Simulation summary

formula & symmetry & functional & volume [Å³/atom] \\
\hline
MgY4ScRu2 & R-3m & PET-OMat-S (machine-learned potential) & 22.8 \\